DFT results

the reaction HfNI3* → HfI3* + N* on Hf/N-terminated HfN(100)
functional: optB88-vdW//rev-vdW-DF2
remark: the same calculation in rev-vdW-DF2 missed its lab check; further bonds break past the saddle
Ea from the adsorbed reactant: 3.25 eV

the reaction AlHCl2* → AlCl2* + H* on Al/Cu-terminated η2-CuAl(001) (axes b < c < a)
functional: rev-vdW-DF2
remark: this method missed its lab check
Ea from the adsorbed reactant: 0.73 eV
apparent activation barrier, referenced to the gas-phase reactant: -1.36 eV

formation of acac_ads and H_ads from Hacac_ads on the Ir(100) slab, Hacac: acetylacetone (enol), acac: acetylacetonate
functional: optB88-vdW//rev-vdW-DF2
remark: the same calculation in rev-vdW-DF2 missed its lab check
Ea from the adsorbed reactant: 0.88 eV
apparent activation barrier, referenced to the gas-phase reactant: -1.30 eV

conversion of surface-bound Rh(N,N′-dimethylacetamidinato)(CO)2 into Rh(CH3NC(CH3)NCH2)(CO)2* and an adsorbed H atom on a (111) rhodium surface with 11.4 coadsorbed Al atoms per nm², 1.57 nm² cell, Me-amd: N,N'-dimethylacetamidinate
functional: RPBE//rev-vdW-DF2
remark: the surface itself rearranges; the layer rearranges into a higher form than its reference, and a lower one may exist; an adsorbed state may be short-lived; it may split as it lands; the layer has a lower arrangement that the search missed; the search may have missed a lower arrangement of the layer
Ea from the adsorbed reactant: 0.93 eV

the reaction (CH3)3CNH2* → CH3C(CH2)(CH3)NH2* + H* on Mo(110) precovered with 1.1 PhMe per nm², 1.75 nm² cell
functional: r²SCAN+rVV10//rev-vdW-DF2
remark: the same calculation in rev-vdW-DF2 missed its lab check on clean surfaces' barriers
Ea from the adsorbed reactant: 0.69 eV

reaction Cu(hfac)(cod)* → Cu(hfac)* + cod* on Al-terminated θ-CuAl2(001) precovered with 1.6 CH3CH(CH2)CH3 per nm², 1.83 nm² cell, cod: 1,5-cyclooctadiene, hfac: hexafluoroacetylacetonate
functional: RPBE//rev-vdW-DF2
remark: the surface itself rearranges; an adsorbed state may be short-lived; it may split as it lands; the layer has a lower arrangement that the search missed; the saddle has no imaginary mode on a rigid slab; the layer rearranges into a lower form than its reference; further bonds break past the saddle
Ea from the adsorbed reactant: 0.69 eV

dissociation of adsorbed SiH2Cl2 into adsorbed SiH2Cl and adsorbed Cl on Ni-terminated δ-Ni2Si(100), axes ordered b < a < c, at a CO precoverage of 5.7 nm⁻², simulation cell of 1.05 nm² in the surface plane
functional: optB88-vdW//rev-vdW-DF2
remark: the same calculation in rev-vdW-DF2 missed its lab check on clean surfaces' barriers; the layer rearranges into a higher form than its reference, and a lower one may exist; an adsorbed state may be short-lived; the barrier may be too high, as the path starts above the reactants' lowest state; the saddle has no imaginary mode on a rigid slab; the barrier may be too low, as DFT didn't follow the whole path
Ea from the adsorbed reactant: 0.90 eV

Zr(CH3)F3(ads) → ZrF3(ads) + CH3(ads) on Al-terminated ZrAl3-type ZrAl3(110)
functional: r²SCAN+rVV10//rev-vdW-DF2
remark: the same calculation in rev-vdW-DF2 missed its lab check
Ea from the adsorbed reactant: 1.15 eV